{"formula": "Fm-3m Al(100) on P4/nmm BiOBr(001)", "xc": "r2SCAN+rVV10 with HSE06 band edges", "remark": "this method failed a lab check: a barrier's change between two metals on one substrate", "n-type Schottky barrier [eV]": -0.312, "p-type Schottky barrier [eV]": 3.11}